According to r2SCAN+rVV10, F/Mo(100) with 20.2 F atoms nm⁻² adsorbed on the originally clean surface (simulation cell with a 0.79 nm² cross-section parallel to the surface) (remark: a rebuilt layer, which a real surface needn't reach; r2SCAN+rVV10's magnetism here may be an artefact) has a mean Bader charge (added F bonded to 2 Mo) of -0.66 e and a mean F-Mo bond length (added F bonded to 2 Mo) of 2.075 Å. At the PBEsol on HSE06 geometries level, a ruthenium-for-hafnium substitution in monoclinic HfO2 (charge -1, spin 1/2, about C1 symmetry, nucleus: Hf with 7 O at 2.04 to 2.25 Å, 3.32 Å from the atom with the most spin) (remark: hardly checked against measurements for such a metal; the isotropic part lacks core polarization) shows an isotropic ¹⁷⁷Hf hyperfine coupling a of 13.4 MHz and an axial ¹⁷⁷Hf hyperfine coupling b (A∥ = a + 2b) of 0.73 MHz. According to CCSD(T)//ωB97X-D3(BJ), Rh⁺ production in the gas phase through e⁻ + RhF → Rh⁺ + F + 2e⁻ (remark: not checked against measurements; an atom's spin-orbit lowering may be too small) has a thermochemical threshold energy at 0 K of 11.39 eV. According to HSE06 hybrid DFT, ZnO (wurtzite), Na content 4.17% and Ga content 4.17% of cation sites (zero pressure, one Zn44Na2Ga2O48 SQS) (remark: not checked against measurements) has a longitudinal sound speed along c at open circuit of 6.37 km/s. According to r2SCAN+rVV10, SiMe3Cl adsorbed on W(110), with half a layer of O in threefold hollows (2×1) (adsorbed without dissociation, 0.88/nm²) (remark: not checked against measurements; at best metastable, as a reacted form is lower in r2SCAN+rVV10) has an adsorption energy (negative if bound) of -0.65 eV. At the rev-vdW-DF2 level, Al(CH3)F(ads) on Ru(0001) (remark: this method missed its lab check; some starts fell apart, so it may be short-lived) shows a formation energy (against Al(s), CH4(g), HF(g) and H2(g)) of -2.35 eV. At the HISS level, Si dangling bond back-bonded to two N and one O near the Si4O5N2/Si(001) interface (4.1 Å into the amorphous Si4O5N2 from interface 1, total charge 0, reaction: Si-F + H2O → Si-OH + HF) (remark: one path at one site in one model; an end point may not be fully relaxed; not checked against measurements) shows a forward barrier of 1.82 eV. At the rev-vdW-DF2//r2SCAN+rVV10 level, the reaction N-H* + InMe3 → N-InMe2* + CH4 (first ligand exchange) on TiN(111), with a full layer of NH in the places of the next N (0.93 nm² cell) (remark: r2SCAN+rVV10 missed its lab check on barriers) shows an activation barrier (from the adsorbed state) of 0.82 eV, a transition-state energy (relative to the separated reactants) of 0.29 eV, a reverse barrier (from the adsorbed products) of 1.62 eV and an overall barrier (largest rise from any state to a later one, desorption included) of 0.82 eV. According to scalar-relativistic r2SCAN, an isolated neutral Si–Ar atom pair (lowest-energy state found, separate α and β spatial orbitals) has a net number of unpaired spins (1.5 Å apart) of 2, a net number of unpaired spins (1.6 Å apart) of 2, a net number of unpaired spins (1.8 Å apart) of 2, a net number of unpaired spins (2 Å apart) of 2, a net number of unpaired spins (2.2 Å apart) of 2 and a net number of unpaired spins (2.4 Å apart) of 2. At the DFT-LDA level, monoclinic (P21/c) ZrO2 with Y on 6.25% and Ge on 3.12% of cation sites and compensating vacancies on 1.56% of O sites (zero pressure, one Zr29Y2GeO63 SQS) (remark: not checked against measurements) shows a mean optical permittivity of 5.16. According to CCSD(T)//ωB97X-D3(BJ), the gas-phase dissociative electron attachment e⁻ + BMe2(OSiH3) → BMe(OSiH3) + CH3⁻ (remark: not checked against measurements) has a thermochemical threshold energy at 0 K of 4.28 eV. According to r2SCAN with semicore states, an In atom (bonded to 6 O at 2.09 to 2.39 Å) in low-density amorphous InGaZnO4 (4.75 g/cm³) (no defects, quench #7) (remark: such values missed their lab check, which had only other elements; a learned potential made the glass) has a quadrupole coupling C_Q of ¹¹⁵In of -243 MHz.